First-principles data

Within GGA-PBEsol, LiCu2SbS4 in Pc is found to have a formation energy of -0.45 eV atom⁻¹.

Within r2SCAN meta-GGA, ScHfN (11-20) in P3m1 (4.8 Å film) is found to have a γ_surf of 2.06 J/m².

Li substituting for Ca (site 2 of 2) in Ca3As2P in P-62m (1 in 18) was studied in HSE06 hybrid DFT (remark: doubtful: it includes the strain energy of another functional's geometry), where its energy of substitution equals 2.14 eV.

Hf2MoPd (110) in Fm-3m (4.6 Å film) was studied in PET-MAD-S 1.6 (machine-learned potential), where its γ_surf equals 2.28 J/m².